With rev-vdW-DF2//r2SCAN+rVV10, we obtain for the etch step (*O)2Si(CH3)2 + HF(g) + NH3(g) → (*O)2SiF(CH3) + CH4(g) + NH3(g) (HF replacing CH3, with NH3 as the proton's relay) on amorphous SiO2 slab with 4.1 Si-bound CH3 groups per nm² of surface (Si site, starting coordination 2 O (1.64, 1.65 Å) + 2 C (1.84, 1.85 Å), rupture of the 1.84 Å bond, lateral cell area 1.45 nm²) (remark: not checked against measurements; a better way to the gas may need less; may include the release of crowding strain; one patch of a glass that a learned potential made; one site of one small amorphous model) an energy to remove the two co-adsorbed product molecules to the gas phase of 0.39 eV.
With ωB97M-V//r2SCAN+rVV10, we obtain for the etch step *Hf + *OH + HF(g) + H2O(g) → *Hf-F + H2O(g) + H2O(g) (HF turning OH into H2O, with H2O as the proton's relay) on hydroxylated monoclinic-phase HfO2(-111) with a terminal OH density of 2.3 nm⁻², a bridging OH density of 2.3 nm⁻² and 2.3 H2O per nm² (simulation cell with a 1.31 nm² cross-section parallel to the surface) (remark: not checked against measurements; a better way to the gas may need less) a co-desorption energy of the two gaseous products of 1.85 eV.